With HSE06-D3(BJ)//r2SCAN+rVV10, we obtain for the reaction Si-H* + RuO4 → Si-(RuO4·H)* on β-Si3N4(0001) surface terminated with 6.0 Si-H and 6.0 NH groups per nm² (1.50 nm² cell) (remark: not checked against measurements) a reaction energy (from the separated reactants to the adsorbed products, with the surface annealed) of -4.14 eV.